Calculated properties

PBEsol ΔSCF on r²SCAN+rVV10 geometries predicts that a surface Hf atom (bonded to 6 O, and to Cl of the adsorbate; 1.8 Å below the adsorbate-free surface's top heavy atom; one of 2 alike) beside intact adsorbed GaCl3 on monoclinic HfO2(-111) hydroxylated to 2.3 bridged and 2.3 terminal OH groups/nm² (coverage 0.76 per nm²) (remark: its lab check passed, but had no case like this; less sure for a transition metal in a compound) has a ΔBE(Hf 4f7/2) vs. the substrate peak of 0.07 eV.